| Crystal | Symmetry | Case | Theory | Remark | Result |
|---|---|---|---|---|---|
| tetragonal Al₃Zr | I4/mmm | randomly placed interstitial C atoms, D023 phase, concentration of 5.8 per 100 lattice sites | PBEsol | - | shortest distance from C to the nearest C 3.98 Å; shortest distance from C to the nearest Zr 2.18 Å; shortest distance from C to the nearest Al 1.98 Å; shortest distance from Zr to the nearest Zr 3.97 Å; shortest distance from Zr to the nearest Al 2.81 Å; shortest distance from Al to the nearest Al 2.71 Å |
| cubic CoSi₂ | Fm3̄m | randomly placed interstitial C atoms, 2.9 per 100 host lattice sites, initially placed at the site picked by a machine-learned interatomic potential | PBEsol | the interstitials may not be on their most stable site; not fully relaxed | shortest distance from C to the nearest C 3.05 Å; shortest distance from C to the nearest Co 1.86 Å; shortest distance from C to the nearest Si 1.85 Å; shortest distance from Co to the nearest Co 2.65 Å; shortest distance from Co to the nearest Si 2.12 Å; shortest distance from Si to the nearest Si 2.41 Å |